DFT results

With AMSET without the carriers' screening of phonons (r²SCAN's bands fitted to HSE06's, with spin-orbit coupling), we obtain for CdI2-type silicon(IV) sulfide a hole mobility at 600 K (AMSET) of 17 cm²/Vs, a p-type Seebeck coefficient S (10¹⁹ cm⁻³, 600 K, AMSET) of 551 uV/K, a hole drift mobility along the second-best axis at T = 600 K from AMSET of 21 cm²/Vs, a polar optical phonon scattering rate of holes in the pure crystal at 600 K of 116.8 per ps, a fraction of hole scattering due to polar phonons in the pure crystal at 600 K of 80 % and a hole conductivity σp from AMSET (10¹⁹ holes/cm³, 600 K) of 19 S/cm.
Calculations on monoclinic Cu2SiS3 in Cc with AMSET without the carriers' screening of phonons (r²SCAN's bands fitted to HSE06's, with spin-orbit coupling) yield a hole mobility at 600 K (AMSET) of 16 cm²/Vs, a p-type PF_max (AMSET, 600 K) of 20.7 μW/(cm K²), a p-type Seebeck coefficient S (10¹⁹ cm⁻³, 600 K, AMSET) of 507 uV/K, a peak p-type ZT at 600 K with an assumed lattice thermal conductivity of 0.79, a hole drift mobility along the second-best axis at T = 600 K from AMSET of 9 cm²/Vs and a polar optical phonon scattering rate of holes in the pure crystal at 600 K of 78.3 per ps.
Calculations on Ba2Zn2Sb2O in P6_3/mmc (temperature: 600, bands: hse06, carriers: holes, doping: 19) with AMSET without the carriers' screening of phonons (r²SCAN's bands fitted to HSE06's, without spin-orbit coupling) yield a hole mobility at 600 K (AMSET) of 41 cm²/Vs, a hole drift mobility along the second-best axis at T = 600 K from AMSET of 55 cm²/Vs, a fraction of hole scattering due to polar phonons in the pure crystal at 600 K of 98 %, a polar optical phonon scattering rate of holes in the pure crystal at 600 K of 110.9 per ps, a hole mobility at p = 10¹⁹ cm⁻³ and 600 K (AMSET) of 37 cm²/Vs and a hole conductivity σp from AMSET (10¹⁹ holes/cm³, 600 K) of 59 S/cm.
Calculations on Ag2CdSiTe4 in I-4 (temperature: 600, bands: hse06, carriers: holes, doping: 19) with AMSET without the carriers' screening of phonons (r²SCAN's bands fitted to HSE06's, with spin-orbit coupling) yield a hole mobility at 600 K (AMSET) of 35 cm²/Vs, a hole drift mobility along the second-best axis at T = 600 K from AMSET of 33 cm²/Vs, a fraction of hole scattering due to polar phonons in the pure crystal at 600 K of 89 %, a polar optical phonon scattering rate of holes in the pure crystal at 600 K of 73.7 per ps, a hole mobility at p = 10¹⁹ cm⁻³ and 600 K (AMSET) of 28 cm²/Vs and a hole conductivity σp from AMSET (10¹⁹ holes/cm³, 600 K) of 45 S/cm.
With AMSET without the carriers' screening of phonons (r²SCAN's bands fitted to HSE06's, with spin-orbit coupling), we obtain for Ag2GaBS4 in I-4 a hole mobility at 600 K (AMSET) of 6 cm²/Vs, a p-type PF_max (AMSET, 600 K) of 12.9 μW/(cm K²), a p-type Seebeck coefficient S (10¹⁹ cm⁻³, 600 K, AMSET) of 515 uV/K, a peak p-type ZT at 600 K with an assumed lattice thermal conductivity of 0.52, a hole drift mobility along the second-best axis at T = 600 K from AMSET of 8 cm²/Vs and a polar optical phonon scattering rate of holes in the pure crystal at 600 K of 195.9 per ps.
Calculations on Cd4ZnTe5 in R3m with AMSET without the carriers' screening of phonons (r²SCAN's bands fitted to HSE06's, with spin-orbit coupling) yield a hole mobility at 600 K (AMSET) of 25 cm²/Vs, a p-type PF_max (AMSET, 600 K) of 9.3 μW/(cm K²), a p-type Seebeck coefficient S (10¹⁹ cm⁻³, 600 K, AMSET) of 351 uV/K, a peak p-type ZT at 600 K with an assumed lattice thermal conductivity of 0.39, a hole drift mobility along the second-best axis at T = 600 K from AMSET of 31 cm²/Vs and a polar optical phonon scattering rate of holes in the pure crystal at 600 K of 108.1 per ps.
Calculations on HgZnSeS in R3m with AMSET without the carriers' screening of phonons (r²SCAN's bands fitted to HSE06's, with spin-orbit coupling) yield a hole mobility at 600 K (AMSET) of 11 cm²/Vs, a p-type PF_max (AMSET, 600 K) of 13.8 μW/(cm K²), a p-type Seebeck coefficient S (10¹⁹ cm⁻³, 600 K, AMSET) of 426 uV/K, a peak p-type ZT at 600 K with an assumed lattice thermal conductivity of 0.45, a hole drift mobility along the second-best axis at T = 600 K from AMSET of 13 cm²/Vs and a polar optical phonon scattering rate of holes in the pure crystal at 600 K of 210.9 per ps.
Calculations on chalcopyrite zinc germanium diphosphide in I-42d with AMSET without the carriers' screening of phonons (r²SCAN's bands fitted to HSE06's, with spin-orbit coupling) yield a hole mobility at 600 K (AMSET) of 123 cm²/Vs, a p-type Seebeck coefficient S (10¹⁹ cm⁻³, 600 K, AMSET) of 415 uV/K, a hole drift mobility along the second-best axis at T = 600 K from AMSET of 119 cm²/Vs, a polar optical phonon scattering rate of holes in the pure crystal at 600 K of 27.4 per ps, a fraction of hole scattering due to polar phonons in the pure crystal at 600 K of 85 % and a hole conductivity σp from AMSET (10¹⁹ holes/cm³, 600 K) of 113 S/cm.
Calculations on magnesium carbodiimide in R-3m with AMSET without the carriers' screening of phonons (r²SCAN's bands fitted to HSE06's, with spin-orbit coupling) yield a hole mobility at 600 K (AMSET) of 2 cm²/Vs, a p-type PF_max (AMSET, 600 K) of 4.6 μW/(cm K²), a p-type Seebeck coefficient S (10¹⁹ cm⁻³, 600 K, AMSET) of 494 uV/K, a peak p-type ZT at 600 K with an assumed lattice thermal conductivity of 0.22, a hole drift mobility along the second-best axis at T = 600 K from AMSET of 2 cm²/Vs and a polar optical phonon scattering rate of holes in the pure crystal at 600 K of 493.6 per ps.
With AMSET without the carriers' screening of phonons (r²SCAN's bands fitted to HSE06's, with spin-orbit coupling), we obtain for RbK2Au3P2 in R-3m a hole mobility at 600 K (AMSET) of 9 cm²/Vs, a p-type PF_max (AMSET, 600 K) of 8.6 μW/(cm K²), a p-type Seebeck coefficient S (10¹⁹ cm⁻³, 600 K, AMSET) of 397 uV/K, a peak p-type ZT at 600 K with an assumed lattice thermal conductivity of 0.35, a hole drift mobility along the second-best axis at T = 600 K from AMSET of 11 cm²/Vs and a polar optical phonon scattering rate of holes in the pure crystal at 600 K of 239.7 per ps.
Calculations on Cd2GeSiP4 in I-4 with AMSET without the carriers' screening of phonons (r²SCAN's bands fitted to HSE06's, with spin-orbit coupling) yield a hole mobility at 600 K (AMSET) of 58 cm²/Vs, a p-type PF_max (AMSET, 600 K) of 29.1 μW/(cm K²), a p-type Seebeck coefficient S (10¹⁹ cm⁻³, 600 K, AMSET) of 392 uV/K, a peak p-type ZT at 600 K with an assumed lattice thermal conductivity of 0.86, a hole drift mobility along the second-best axis at T = 600 K from AMSET of 52 cm²/Vs and a polar optical phonon scattering rate of holes in the pure crystal at 600 K of 49.7 per ps.
Calculations on calcium diiodide in P-3m1 with AMSET without the carriers' screening of phonons (r²SCAN's bands fitted to HSE06's, with spin-orbit coupling) yield a hole mobility at 600 K (AMSET) of 6 cm²/Vs, a p-type PF_max (AMSET, 600 K) of 3.1 μW/(cm K²), a p-type Seebeck coefficient S (10¹⁹ cm⁻³, 600 K, AMSET) of 354 uV/K, a peak p-type ZT at 600 K with an assumed lattice thermal conductivity of 0.13, a hole drift mobility along the second-best axis at T = 600 K from AMSET of 4 cm²/Vs and a polar optical phonon scattering rate of holes in the pure crystal at 600 K of 365.9 per ps.
Calculations on Na2CdTeS in P3m1 with AMSET without the carriers' screening of phonons (r²SCAN's bands fitted to HSE06's, with spin-orbit coupling) yield a hole mobility at 600 K (AMSET) of 7 cm²/Vs, a p-type PF_max (AMSET, 600 K) of 3.4 μW/(cm K²), a p-type Seebeck coefficient S (10¹⁹ cm⁻³, 600 K, AMSET) of 357 uV/K, a peak p-type ZT at 600 K with an assumed lattice thermal conductivity of 0.17, a hole drift mobility along the second-best axis at T = 600 K from AMSET of 11 cm²/Vs and a polar optical phonon scattering rate of holes in the pure crystal at 600 K of 349.6 per ps.
Calculations on barium zinc oxide in P3_121 with AMSET without the carriers' screening of phonons (r²SCAN's bands fitted to HSE06's, with spin-orbit coupling) yield a hole mobility at 600 K (AMSET) of 0.0 cm²/Vs, a p-type PF_max (AMSET, 600 K) of 2.3 μW/(cm K²), a p-type Seebeck coefficient S (10¹⁹ cm⁻³, 600 K, AMSET) of 596 uV/K, a peak p-type ZT at 600 K with an assumed lattice thermal conductivity of 0.13, a hole drift mobility along the second-best axis at T = 600 K from AMSET of 0.0 cm²/Vs and a polar optical phonon scattering rate of holes in the pure crystal at 600 K of 651.7 per ps.
Calculations on Cu2In2Te3S in C2 with AMSET without the carriers' screening of phonons (r²SCAN's bands fitted to HSE06's, with spin-orbit coupling) yield a hole mobility at 600 K (AMSET) of 57 cm²/Vs, a p-type PF_max (AMSET, 600 K) of 22.2 μW/(cm K²), a p-type Seebeck coefficient S (10¹⁹ cm⁻³, 600 K, AMSET) of 359 uV/K, a peak p-type ZT at 600 K with an assumed lattice thermal conductivity of 0.74, a hole drift mobility along the second-best axis at T = 600 K from AMSET of 54 cm²/Vs and a polar optical phonon scattering rate of holes in the pure crystal at 600 K of 49.7 per ps.
Calculations on Ag2CdGeS4 in Pna2_1 with AMSET without the carriers' screening of phonons (r²SCAN's bands fitted to HSE06's, with spin-orbit coupling) yield a hole mobility at 600 K (AMSET) of 3 cm²/Vs, a p-type PF_max (AMSET, 600 K) of 4.3 μW/(cm K²), a p-type Seebeck coefficient S (10¹⁹ cm⁻³, 600 K, AMSET) of 487 uV/K, a peak p-type ZT at 600 K with an assumed lattice thermal conductivity of 0.23, a hole drift mobility along the second-best axis at T = 600 K from AMSET of 3 cm²/Vs and a polar optical phonon scattering rate of holes in the pure crystal at 600 K of 284.6 per ps.
With AMSET without the carriers' screening of phonons (r²SCAN's bands fitted to HSE06's, with spin-orbit coupling), we obtain for stannite-type CuZn2InSe4 a hole mobility at 600 K (AMSET) of 21 cm²/Vs, a p-type PF_max (AMSET, 600 K) of 18.3 μW/(cm K²), a p-type Seebeck coefficient S (10¹⁹ cm⁻³, 600 K, AMSET) of 420 uV/K, a peak p-type ZT at 600 K with an assumed lattice thermal conductivity of 0.61, a hole drift mobility along the second-best axis at T = 600 K from AMSET of 22 cm²/Vs and a polar optical phonon scattering rate of holes in the pure crystal at 600 K of 102.6 per ps.
With AMSET, without screening, in r²SCAN with spin-orbit coupling, we obtain for RuTeSe in P2_13 (temperature: 600, carriers: holes, doping: 19) a hole mobility at 600 K (AMSET) of 7 cm²/Vs and a p-type Seebeck coefficient S (10¹⁹ cm⁻³, 600 K, AMSET) of 657 uV/K.
With AMSET without the carriers' screening of phonons (r²SCAN's bands fitted to HSE06's, with spin-orbit coupling), we obtain for LiZn2InS4 in I-42m a hole mobility at 600 K (AMSET) of 7 cm²/Vs, a p-type PF_max (AMSET, 600 K) of 15.4 μW/(cm K²), a p-type Seebeck coefficient S (10¹⁹ cm⁻³, 600 K, AMSET) of 491 uV/K, a peak p-type ZT at 600 K with an assumed lattice thermal conductivity of 0.55, a hole drift mobility along the second-best axis at T = 600 K from AMSET of 7 cm²/Vs and a polar optical phonon scattering rate of holes in the pure crystal at 600 K of 229.3 per ps.
Calculations on ZnAlSbTe in Pmn2_1 (temperature: 600, bands: hse06, carriers: holes, doping: 19) with AMSET without the carriers' screening of phonons (r²SCAN's bands fitted to HSE06's, with spin-orbit coupling) yield a hole mobility at 600 K (AMSET) of 59 cm²/Vs, a hole drift mobility along the second-best axis at T = 600 K from AMSET of 56 cm²/Vs, a fraction of hole scattering due to polar phonons in the pure crystal at 600 K of 92 %, a polar optical phonon scattering rate of holes in the pure crystal at 600 K of 58.6 per ps, a hole mobility at p = 10¹⁹ cm⁻³ and 600 K (AMSET) of 43 cm²/Vs and a hole conductivity σp from AMSET (10¹⁹ holes/cm³, 600 K) of 68 S/cm.
With AMSET without the carriers' screening of phonons (r²SCAN's bands fitted to HSE06's, with spin-orbit coupling), we obtain for K2GeSe4 in P2_1/c a hole mobility at 600 K (AMSET) of 0.0 cm²/Vs, a p-type PF_max (AMSET, 600 K) of 0.5 μW/(cm K²), a p-type Seebeck coefficient S (10¹⁹ cm⁻³, 600 K, AMSET) of 516 uV/K, a peak p-type ZT at 600 K with an assumed lattice thermal conductivity of 0.03, a hole drift mobility along the second-best axis at T = 600 K from AMSET of 0.0 cm²/Vs and a polar optical phonon scattering rate of holes in the pure crystal at 600 K of 762.5 per ps.
Calculations on BaSiP2 in I-42d (temperature: 600, bands: hse06, carriers: holes, doping: 19) with AMSET without the carriers' screening of phonons (r²SCAN's bands fitted to HSE06's, with spin-orbit coupling) yield a hole mobility at 600 K (AMSET) of 17 cm²/Vs, a hole drift mobility along the second-best axis at T = 600 K from AMSET of 12 cm²/Vs, a fraction of hole scattering due to polar phonons in the pure crystal at 600 K of 97 %, a polar optical phonon scattering rate of holes in the pure crystal at 600 K of 151.1 per ps, a hole mobility at p = 10¹⁹ cm⁻³ and 600 K (AMSET) of 15 cm²/Vs and a hole conductivity σp from AMSET (10¹⁹ holes/cm³, 600 K) of 25 S/cm.
Calculations on chalcopyrite CuGaTe2 in I-42d (temperature: 600, bands: hse06, carriers: holes, doping: 19) with AMSET without the carriers' screening of phonons (r²SCAN's bands fitted to HSE06's, with spin-orbit coupling) yield a hole mobility at 600 K (AMSET) of 113 cm²/Vs, a hole drift mobility along the second-best axis at T = 600 K from AMSET of 111 cm²/Vs, a fraction of hole scattering due to polar phonons in the pure crystal at 600 K of 89 %, a polar optical phonon scattering rate of holes in the pure crystal at 600 K of 31.4 per ps, a hole mobility at p = 10¹⁹ cm⁻³ and 600 K (AMSET) of 80 cm²/Vs and a hole conductivity σp from AMSET (10¹⁹ holes/cm³, 600 K) of 129 S/cm.
Calculations on MgCdSi2P4 in I-4 with AMSET without the carriers' screening of phonons (r²SCAN's bands fitted to HSE06's, with spin-orbit coupling) yield a hole mobility at 600 K (AMSET) of 21 cm²/Vs, a p-type PF_max (AMSET, 600 K) of 27.9 μW/(cm K²), a p-type Seebeck coefficient S (10¹⁹ cm⁻³, 600 K, AMSET) of 493 uV/K, a peak p-type ZT at 600 K with an assumed lattice thermal conductivity of 1.00, a hole drift mobility along the second-best axis at T = 600 K from AMSET of 21 cm²/Vs and a polar optical phonon scattering rate of holes in the pure crystal at 600 K of 80.1 per ps.